DFT results

P63/mmc Sr(0001) on P63/mmc C(0001); r²SCAN+rVV10; work of separation 0.965 J m-2; shortest film–substrate distance 2.91 Å; junction contact potential -1.45 eV
ZrS$_2$/MoS$_2$ heterobilayer; r²SCAN+rVV10 with HSE06 band edges; conduction band offset E$_c$(ZrS$_2$) − E$_c$(MoS$_2$) -0.825 eV
CaF$_2$ (111) [Fm-3m] on top of Y$_2$Si$_2$O$_7$ (110) [C2/m]; r²SCAN+rVV10; work of separation 1.21 J m-2; shortest film–substrate distance 2.21 Å; dipole-induced potential shift at the interface -0.496 eV
Ag$_2$ZnSiS$_4$ (010) [Pc] on top of SnF$_4$ (001) [I4/mmm]; r²SCAN+rVV10; work of separation 0.219 J m-2; shortest film–substrate distance 2.93 Å; dipole-induced potential shift at the interface -0.987 eV
SiO$_2$ (10-10) [P3$_2$21]/ZnSe (110) [F-43m] heterostructure; r²SCAN+rVV10 with HSE06 band edges; valence band offset E$_v$(SiO$_2$) − E$_v$(ZnSe) -3.06 eV; conduction band offset E$_c$(SiO$_2$) − E$_c$(ZnSe) 2.46 eV
HfNF in C222$_1$; r²SCAN; computed bandgap energy 2.40 eV
InSe (0001) [P-6m2] on top of LuVO$_4$ (100) [I4$_1$/amd]; r²SCAN+rVV10; work of separation 0.275 J m-2; shortest film–substrate distance 3.09 Å; dipole-induced potential shift at the interface 0.0333 eV
LaVO$_4$ (010) [P2$_1$/c]/Sr$_2$Sn (001) [Pnma] heterostructure; r²SCAN+rVV10 with HSE06 band edges; valence band offset E$_v$(LaVO$_4$) − E$_v$(Sr$_2$Sn) -4.55 eV; conduction band offset E$_c$(LaVO$_4$) − E$_c$(Sr$_2$Sn) 0.0374 eV